Calculated properties

With DFT-PBEsol, we obtain for Zn-substituted perovskite CaTiO3 (1 Zn on Ca sites per 8 formula units) (relaxed to zero stress, space group Pm, pseudocubic lattice a ≤ b ≤ c) (remark: not checked against measurements) a lattice constant a of 3.782 angstrom, a unit cell parameter b of 3.790 angstrom, a unit-cell edge length c of 3.841 angstrom and a V_cell/Z of 55.03 Å³.
With DFT-HSE06, we obtain for gallium-site boron (B_Ga) in monoclinic Ga2O3 (at the 4i position with 4 O nearest neighbours at 1.85 Å on average) a full width at half maximum of the emission band at 300 K for electron capture at charge +1 of 0.74 eV.
With HSE06 ΔSCF on r2SCAN geometries, we obtain for an In atom (neighbours O at 2.11, 2.13, 2.17, 2.20, 2.28 and 2.44 Å; nearest metal Zn at 3.05 Å; 2.27 Å from the defect) at an O vacancy (charge +2; the missing O was bonded to 2 In and 2 Zn; nearest metals Zn at 2.1 Å, In at 2.2 Å, In at 2.3 Å, Zn at 2.5 Å and Ga at 2.7 Å) in amorphous InGaZnO4 (cooled at 3 K/ps) (remark: not checked against measurements; a learned potential made the glass; includes a lasting rearrangement of the glass; without the cell's charged background, about 0.2 eV higher per unit of positive charge) an In 3d XPS binding energy shift vs. the mean over In atoms in the defect-free film of 0.02 eV.
Calculations on interstitial Si in InAl3P4 [P-43m] (an ordered alloy) with r2SCAN with HSE06 band edges (remark: a lower state may be missing; the guest may have taken a host atom's site; a charge may not be stable; the host's gap may be too narrow) yield a trap level E_t − E_v (0/1-) of 2.36 eV and a trap depth E_c − E_t (0/1-) of 0.04 eV.
With r2SCAN-D4/SMD//B3LYP-D4, we obtain for the breaking of the Si-N bond in a cluster model of SiBN, SiF3-NHBH2, by HF with H3O⁺ participation in the aqueous phase (3 additional explicit water molecules, 1 M preassociated etchant, associative pathway) (remark: this method missed its lab check; ωB97M-V's Si-N barriers are far below those from measured etch rates) a Δ‡G at 25 °C (greatest increase from the reactants or any preceding local minimum) of 53.4 kJ mol⁻¹ and a log10 of the per-bond transition state theory rate in s⁻¹ at 25 °C with 1 M preformed etchant complex of 3.4.
With rev-vdW-DF2, we obtain for the band of the antisymmetric N-C stretch of CH3 bonded to N (mixed with the rock of CH3 bonded to N; the higher in wavenumber of 2 such; 4 modes per cell) at the reacting site after the step Hf(NMe2)4 → Hf(NMe2)3* + NMe2* on bare Ru(0001) (1.0 nm² cell) (remark: the product may have lower forms) an average length of the stretching bonds of 1.462 angstrom.
Calculations on a Ga atom (bonded to 5 O at 1.86 to 2.10 Å) in amorphous ternary oxide containing gallium and zinc in a mole ratio of 5 to 1 (melt-quench model no. 4, without defects) with r2SCAN with semicore states (remark: such values missed their lab check; a learned potential made the glass; the sign means little, as η is near 1) yield a ⁷¹Ga quadrupolar coupling constant C_Q of -9.1 MHz.
With r2SCAN+rVV10, we obtain for a ZrSSe (S-Zr-Se from the bottom) on ZrSe2 bilayer with the ZrSe2 layer on AbC and the ZrSSe layer on BcA sites (stacking listed bottom to top, anions in uppercase, layers strained to a common in-plane lattice constant) (remark: not checked against measurements) a stacking energy relative to AbC AbC of 23.95 meV per unit cell, a d_int (distance between the layers' facing atomic planes) of 3.182 angstrom, an electrostatic potential jump from the vacuum below to the vacuum above of -119.0 mV, an interlayer C-mode frequency (rigid-layer approximation) of 10.8 1/cm, an interlayer breathing mode of rigid layers of 31.5 1/cm and a sheet density of electrons donated by the lower layer to the upper layer of 1.07 ×10¹² cm⁻².
Calculations on argon interstitial migration in orthorhombic Ni2Si [No. 62] (host Si pushed off its site and replaced by Ar in the relaxed initial state) with r2SCAN+rVV10 on rescaled r2SCAN geometries (remark: not checked against measurements; the whole cell distorts with the interstitial, so it may depend much on the cell's size; the small cell strains the interstitial, raising its energy; the small cell strains the saddle, raising its energy; one hop wasn't confirmed by a DFT saddle, so a barrier may be higher; a lower path may have been missed; reaching this path from the most stable site may cost more) yield a migration barrier for 3D diffusion without ZPE correction of 1.04 eV and a 3D diffusion barrier with r2SCAN zero-point correction of 1.03 eV.
With r2SCAN on r2SCAN+rVV10 geometries, we obtain for intact adsorbed Mo(C6H6)2 on a-Al2O3 (7.2 OH/nm²) (coverage = 0.90/nm2) (remark: one small patch, and a learned potential made the glass; the surface is metastable, as it has a lower form) a vacuum-level shift upon adsorption (vs. the adsorbate-free surface) of -0.18 eV.
Calculations on hafnium-site tungsten (W_Hf) in monoclinic HfO2 [No. 14] with DFT-r2SCAN yield a Q_Bader(W), q = -3 of 1.30 e and a Q_Bader(W), q = -4 of 1.01 e.
With LAK on r2SCAN geometries, we obtain for an O atom (bonded to 1 In and 2 Ga; to 2 Ga without the defect; 3.12 Å from the defect) at an O vacancy (charge +2; the missing O was bonded to 1 In and 2 Zn; nearest metals Zn at 2.0 Å, In at 2.0 Å, Zn at 2.1 Å, Ga at 3.5 Å and In at 3.7 Å) in amorphous 1:2:1 indium-gallium-zinc oxide (remark: such values missed their lab check; a learned potential made the glass; includes a lasting rearrangement of the glass) a nuclear quadrupole coupling constant C_Q of ¹⁷O of 4.35 MHz.
With LAK on r2SCAN geometries, we obtain for an O atom (bonded to 1 In and 2 Ga; 3.11 Å from the defect) at an O vacancy (charge +2; the missing O was bonded to 2 Ga and 1 Zn; nearest metals Ga at 1.4 Å, Zn at 2.2 Å, Ga at 2.5 Å, Zn at 2.7 Å and Zn at 2.8 Å) in amorphous 2:1:3 indium-gallium-zinc oxide (remark: such values missed their lab check; a learned potential made the glass; includes a lasting rearrangement of the glass) a nuclear quadrupole coupling constant C_Q of ¹⁷O of 4.24 MHz.
With DFT-r2SCAN, we obtain for the metal atom (of those within 4 Å) whose 1s level changes most at an O vacancy (charge +2) in amorphous 5:1:3 indium-gallium-zinc oxide (remark: such values missed their lab check, which had only other elements; a learned potential made the glass; some sites aren't minima in HSE06; some sites include a lasting rearrangement of the glass) a mean magnitude of the ¹¹⁵In quadrupolar coupling constant C_Q over 13 sites where that atom is In of 267 MHz, a minimum magnitude of the ¹¹⁵In quadrupolar coupling constant C_Q over 13 In sites of 124 MHz, a magnitude of the ¹¹⁵In NQCC C_Q, highest of 13 In-occupied sites of 371 MHz and a 1σ dispersion in the magnitude of C_Q (e²qQ/h) for ¹¹⁵In over 13 indium sites of 69 MHz.
Calculations on the ligand transfer F* + SiCl(CH3)3 → Cl* + SiF(CH3)3, which hands Cl to a top Al atom (originally bonded to 6 F) on α-AlF3(01-12), six-coordinated site (periodic surface cell, 1.92 nm² in area) with HSE06-D3(BJ)//r2SCAN+rVV10 (remark: not checked against measurements) yield a binding energy of the reactant on the surface before reaction (negative if bound) of -1.09 eV, a reaction energy from the separated reactants to the adsorbed products, before desorption of -0.62 eV and an energy of reaction from isolated reactants to desorbed products, with the surface in its most stable structure found of -0.05 eV.
Calculations on MoO2Br2* → MoOBr2* + O* on Mo(110) precovered with 23.2 B/nm² (slab area 1.12 × 10⁻¹⁴ cm² per cell) with r2SCAN+rVV10//rev-vdW-DF2 (remark: the same calculation in rev-vdW-DF2 missed its lab check on clean surfaces' barriers; a ligand has nearly left the adsorbed molecule) yield a transition-state energy relative to the adsorbed reactant of 0.32 eV.
With r2SCAN-D4//rev-vdW-DF2, we obtain for solid Sr(C13H23)2(thf) (C13H23 has SMILES C=C(C=C([CH2-])C(C)(C)C)C(C)(C)C) (crystalline molecular solid, P-1 symmetry, primitive-cell Z = 4) (remark: the same calculation in rev-vdW-DF2 missed its lab check on differences between like compounds) an electronic sublimation energy (no vibrational corrections) of 144.4 kJ mol⁻¹, a latent heat of sublimation at 298 K, estimated by subtracting 2RT from the static energy of 139.5 kJ mol⁻¹ and a D4 vdW part of the vibrationless sublimation energy of 99.7 kJ mol⁻¹.
With DD-r2SCAN, we obtain for oxygen-site selenium (Se_O) in bixbyite In2O3 (total magnetization (μB): 1 for q = +3, 0 for q = +2, metastable minimum for q = +3) (remark: it has rearranged away from the named sites; one charge is never the lowest (negative U); from an extrapolated curve; such barriers missed their lab check, and real ones can be far lower) a classical activation energy for electron capture at charge +3, from the CC diagram of 0.87 eV.
Calculations on the gas-phase dissociation WCl5(NEt2) → WCl5 + NEt2 with PBE0-D3(BJ)//ωB97X-D3(BJ) (remark: not checked against measurements) yield a bond dissociation energy (BDE) at 0 K of 2.08 eV.
Calculations on a near-interface Ge dangling bond with three Ge back-bonds at GeO2/Ge(001) (0.9 Å into the Ge from interface 1, total charge 0, reaction: Ge-H + NH3 → Ge-NH2 + H2) with DFT-HSE06 (remark: one path at one site in one model; an end point may not be fully relaxed; not checked against measurements) yield an energy of reaction (final minus initial state) of 0.21 eV.
With PBEsol + Landauer transport, we obtain for the Σ9 (114) twin boundary in B20 CoSi (remark: the same calculation in r2SCAN missed its lab check on pure metals' clean boundaries; sensitive to the cell, as the crystal has few channels; its magnetic state is unsure) a specific resistance (resistance × area) of 27.4 fΩ m², a mean electron reflection probability of 67.3 % and an area-normalised Landauer conductance, G/A of 0.02453 ×10¹⁵ S/m².
Calculations on a slab model of the monoclinic Hf0.5Zr0.5O2 (111) surface (P21/c, free-standing, 6 cation layers) (plane-by-plane Hf–Zr alternation, no passivation, Gd_Hf ×2 and V_O ×1 per 49 Å², dopants in the second cation plane) with LDA on r2SCAN+rVV10 geometries (remark: not checked against measurements) yield a solution energy with chemical potentials set by bixbyite-type Gd2O3 and m-HfO2 of 0.041 eV per Gd and a change in E_vac(dopant side) − E_vac(far side) due to doping of -0.71 eV.
With DD-r2SCAN, we obtain for cadmium-site rhenium (Re_Cd) in zinc-blende CdTe (total magnetization (μB): 0 for q = +1, 1 for q = 0, metastable minimum for q = 0) (remark: a lower electronic state was found; such barriers missed their lab check, and real ones can be far lower) a Marcus electron-capture barrier, q = +1 of 0.03 eV, an E_b,p (classical, CC diagram, q = 0 before capture) of 1.15 eV and a Marcus barrier height for hole trapping at the defect with charge 0 of 1.24 eV.
Calculations on an In atom (bonded to 6 O; 3.89 Å from the defect) at an O vacancy holding one H (charge -1; as H on metal; the missing O was bonded to 1 In and 3 Zn; nearest metals Zn at 1.3 Å, In at 2.0 Å, Zn at 2.1 Å, Zn at 2.3 Å and Zn at 3.1 Å) in amorphous In-Zn oxide (In:Zn = 1:3) with DFT-r2SCAN (remark: such values missed their lab check, which had only other elements; a learned potential made the glass; it may ionize in a larger cell; metals trap two of the electrons, and in HSE06 such forms are almost never as stable as charge +1) yield a nuclear quadrupole interaction constant C_Q(¹¹⁵In) of -208 MHz and an EFG asymmetry parameter η of 0.44.
Calculations on polar Pca2₁ Hf0.5Zr0.5O2 with cation-site fractions of 3.12% La and 3.12% P (stress-free, one Hf15Zr15LaPO64 SQS, most favourable unconstrained ferroelectric reversal path identified in a cell of 32 f.u.) with HSE06 on r2SCAN+rVV10 geometries (remark: not checked against measurements; its saddle is one of uniform reversal) yield an activation barrier for ferroelectric switching of 31.9 meV per formula unit.
Calculations on the reaction GeCl3* + H* → GeCl2* + HCl(g) (elimination from an adsorbed fragment; the group's Cl leaves with the other site's H) at neighbouring atoms of two dimers in one row (Ge-GeCl3 and Ge-H) on otherwise hydrogen-terminated Si(001)-2×1 surface (simulation box cross-sectional area: 2.36 nm2) with HSE06-D3(BJ)//r2SCAN+rVV10 (remark: not checked against measurements) yield an E_a of 2.28 eV.
Calculations on intact adsorbed AlMe2(OiPr) on β-Si3N4(0001) with 6.0 F and 6.0 NH per nm² (coverage 0.67 per nm²) with r2SCAN on r2SCAN+rVV10 geometries (remark: at best metastable, as a reacted form is lower) yield a vacuum-level shift upon adsorption (vs. the adsorbate-free surface) of 0.11 eV.
Calculations on Sc on Zr's site next to Ti on Zr's site in monoclinic ZrO2 [P21/c] (charge 0, spin 1/2, about C1 symmetry, nucleus: Zr with 7 O at 2.06 to 2.26 Å, 2.26 Å from the atom with the most spin) with DFT-HSE06 (remark: a lower, rearranged state exists; the isotropic part lacks core polarization) yield a ⁹¹Zr anisotropic hyperfine coupling constant b (A∥ = a + 2b) of 0.44 MHz.
Calculations on La,H-codoped polar orthorhombic HfO2 (Pca2₁) with La on 6.25% of cation sites and H on 3.12% of anion sites (stress-free, Hf30La2O62H2 SQS supercell, one configuration) with DFT-r2SCAN yield a mean static k value at fixed strain of 22.0, a static k value along the long a-axis at fixed strain of 19.5, a static dielectric constant along b at fixed strain of 23.5 and a static dielectric constant parallel to the polarization axis c at constant strain of 23.0.
Calculations on Janus monolayer SnGeS2 of SnS type with Ge–S in the top sublayer and Sn–S in the bottom sublayer (paraelectric phase, fully relaxed) with DFT (LDA) (remark: not checked against measurements) yield an energy measured from that of the polar phase of 51.78 meV per 4-atom cell.
Calculations on a Zn atom (with a share of the trapped electrons; neighbours O at 1.96, 1.97 and 2.04 Å; nearest metal Zn at 2.51 Å; 1.63 Å from the defect) at an O vacancy (charge 0; the missing O was bonded to 1 Ga and 3 Zn; nearest metals Zn at 1.5 Å, Zn at 1.6 Å, Zn at 1.6 Å, Ga at 2.6 Å and Zn at 3.2 Å) in amorphous ternary oxide containing gallium and zinc in a mole ratio of 1 to 5 with LAK ΔSCF on r2SCAN geometries (remark: not checked against measurements; a learned potential made the glass) yield a Zn 2p XPS binding energy shift vs. the mean over Zn atoms in the defect-free film of -0.33 eV.
With PBEsol on r2SCAN geometries, we obtain for one impact of a neutral 25 eV Kr atom on free-standing single-layer graphene (incident along the normal, aimed at a point 0.1 Å from the highest C atom, on a line that passes 0.10 Å from C at the top and 1.36 Å from C at the top, slab at 0 K, at the moment of the greatest force on the projectile) (remark: not checked against measurements; one trajectory, not a mean) a potential energy referenced to the undisturbed surface and a distant projectile of 9.42 eV.